Computed values

When MoWSe6 [P4/n] is calculated with PBEsol (remark: doubtful: it relaxed to a cell whose proportions differ from the given one's by over 8%), the wavenumber of the lowest-lying optical phonon at the Brillouin zone centre (negative if imaginary) is -29.57 cm⁻¹.
We ran r2SCAN on Li5PTe [P4/mmm] (remark: doubtful: two programs disagree under PBEsol) and found that its ε(0) is 35.1.
When CuSbS<sub>4</sub> [C2/c] is calculated with r2SCAN+D3(BJ), the mean atomic volume is 25.2 A^3/atom.
We ran PBEsol on Ni<sub>2</sub>Cu<sub>2</sub>Sn intermetallic [I4mm] and found that its wavenumber of the lowest-lying optical phonon at the Brillouin zone centre (negative if imaginary) is 111.7 cm⁻¹.